DFT results

Task: estimate the DD-RSH-CAM result for Tc_Li^0 in Ca2 H6 Li1 Tc1 in Fm-3m (40-atom supercell).
Answer: calculated largest energy gap near the Fermi level 3.350 eV and calculated E_LUMO − E_HOMO 3.350 eV